Calculated properties

Sn2SeTe (No. 123) by DFT-LDA => energy of formation -0.32 eV per atom
BiBa3NaO6 (No. 167), uniaxial strain ∥ [1-100]: +1% by DFT-LDA => energy relative to the unstrained cell 0.500 meV/atom, uniaxial stress, positive in tension 1.113 GPa
Ge5SiC2 (No. 160), biaxial ε∥ = +1%, (0001) plane by DFT (PBEsol) => lattice constant a 3.616 Å, lattice constant c 35.78 Å, density 5.106 g/cm³, mean distance to the nearest neighbour 2.126 Å, shortest distance from C to its first shell of neighbours 1.981 Å, longest distance from C to its first shell of neighbours 2.168 Å
SnMgO2 (No. 11), +3.6% [001]/[010] shear strain by PBE+D3(BJ) => energy relative to the unstrained cell 3.674 meV/atom, shear stress 2.079 GPa